DFT results

TiW2Al5 [P4/mmm], neutral Ti vacancy, 32-atom cell by r²SCAN -> mean radial shift ⟨Δr⟩ of the defect's first neighbours (negative if inward) -0.053 Å, maximum host-atom displacement 0.057 Å
ZrSn$_{3}$S$_{4}$Se$_{4}$ [No. 12], tellurium atom occupying a sulfur lattice site (Te$_\text{S}$) (next to 2 Sn and 1 Zr), 1/8 substitution by r²SCAN -> length of lattice vector a 13.11 Å, cell length b 7.590 Å, unit cell dimension c 7.693 Å, average nearest-neighbor distance at the 3-coordinate dopant site 2.909 Å, change in average atomic volume 2.682 %
Ta2Nb3Au [Cmmm] by MS-PBEl -> DOS within ~0.4 eV of E$_{F}$ 0.963 states/eV per atom
ordered Cd$_{0.125}$Zn$_{0.875}$Se$_{0.125}$Te$_{0.875}$ [No. 6], neutral vacant tellurium site (Va$_\text{Te}$) (site 1 of 7), 32-atom supercell by PBEsol+D3(BJ) -> calculated widest DOS gap near the Fermi level E$_{F}$ 0.631 eV, calculated gap between the highest occupied and lowest unoccupied levels 0.631 eV
MgZn$_{5}$S$_{3}$Te$_{3}$ [No. 156], iodine atom occupying a sulfur lattice site (I$_\text{S}$) (next to 4 Zn), 1/9 substitution by r²SCAN -> substitutional energy 1.75 eV
Mg2ZrTiO6 [P21/c] by HSE06 -> harmonic mean of the directional hole effective masses 0.791 m_e
(110) PaO$_{2}$ surface [No. 225], t$_{film}$ = 9.5 Å by r2SCAN+D4 -> surface energy σ 1.71 J m-2
RuRhPtAl$_{3}$ [No. 38] by r2SCAN+SOC (remark: doubtful: it includes the strain energy of another functional's geometry) -> E$_{f}$ -1.04 eV per atom
ordered Cd$_{0.8}$Zn$_{0.2}$S$_{0.2}$Te$_{0.2}$Se$_{0.6}$ [No. 5] by r²SCAN -> volume per atom 28.0 Å³/atom
PtNi$_{5}$Al$_{6}$ [No. 123], neutral vacant aluminum site (Va$_\text{Al}$) (site 3 of 3), 48-atom supercell by HSE06 -> DOS within ~0.4 eV of E$_{F}$ 0.310 states/eV per atom
ordered PbS$_{0.625}$Se$_{0.125}$Te$_{0.25}$ [No. 10], neutral tellurium-on-sulfur antisite (Te$_\text{S}$) (site 3 of 3), 32-atom supercell by r²SCAN -> mean radial shift ⟨Δr⟩ of the defect's first neighbours (negative if inward) 0.138 Å, maximum host-atom displacement 0.146 Å
K$_{2}$CdPbO$_{4}$ [No. 10], neutral vacant potassium site (Va$_\text{K}$) (site 2 of 2), 32-atom supercell by HSE06 -> calculated widest DOS gap near the Fermi level E$_{F}$ 1.588 eV, calculated gap between the highest occupied and lowest unoccupied levels 0.000 eV, M$_{tot}$ per cell 1 μ_B, highest spin moment of any atom 0.139 μ_B
(100) CaMgCu surface [No. 57], t$_{film}$ = 11.4 Å by vdW-DF2 (remark: doubtful) -> DOS within ~0.2 eV of E$_{F}$ 0.573 states/eV per atom
skutterudite BaRu$_{4}$Sb$_{12}$, manganese atom occupying a ruthenium lattice site (Mn$_\text{Ru}$), 1/8 substitution by PET-OMat-S (machine-learned potential) -> substitutional energy 0.60 eV
ordered Ba$_{0.5}$Ca$_{0.5}$AuAs [No. 164] by r²SCAN (remark: doubtful: it includes the strain energy of another functional's geometry) -> E$_{f}$ -1.05 eV per atom
wurtzite-stannite Cu$_{2}$CdSiS$_{4}$, zirconium atom occupying a copper lattice site (Zr$_\text{Cu}$), 12.5% Zr doping by r²SCAN -> M$_{tot}$ per cell 1 μ_B, highest spin moment of any atom 0.475 μ_B